Calculated properties

Calculations on a Mn interstitial defect in diamond-cubic Ge [Fd-3m, #227] (at the measured lattice, charge +1, spin 2, about C3v symmetry, nucleus: Ge with 4 Ge at 2.45 to 2.53 Å and 1 Mn at 2.46 Å, 2.46 Å from the atom with the most spin) with r²SCAN on HSE06 geometries yield an atomic spin population (Voronoi partitioning) of 0.012 electrons.
With r²SCAN+rVV10//rev-vdW-DF2, we obtain for the surface reaction Mo(HBr)(NH2)Br(ads) → Mo(NH2)Br(ads) + HBr(ads) on Mo/N-terminated β-Mo2N(001) (remark: this method puts whole depositions too far uphill; the program warned about an electronic state) a ΔE of reaction with adsorbates at infinite separation of -0.03 eV.
With RPBE, we obtain for boundary diffusion of N in fcc Au along the Σ11 (113)[1-10] symmetric tilt boundary (remark: the same calculation in r2SCAN missed its lab check) a nitrogen interstitial migration energy in the [1-10] direction of 0.54 eV and a nitrogen interstitial migration energy in the [33-2] direction of 0.65 eV.
Calculations on N-doped antipolar Pbca Hf0.5Zr0.5O2 (3.12% of anion sites) with charge-compensating vacancies on 1.56% of the O sites (clamped to the polar phase's (001) plane at -2% biaxial strain, in its own lowest orientation, one quasi-random Hf16Zr16O61N2 cell) with r²SCAN+rVV10 yield a mean net Bader charge of Hf of 2.71 e, a mean net Bader charge of Zr of 2.68 e, a mean net Bader charge of O of -1.36 e and a mean net Bader charge of N of -1.71 e.